First-principles data

According to PW91, BaB₂ZrO₆ [#148] has a theoretical smallest valence-to-conduction band gap at the same k-point of 4.287 eV. According to revTPSS, Si₂CGe [#31] has a theoretical bandgap of 0.0 eV.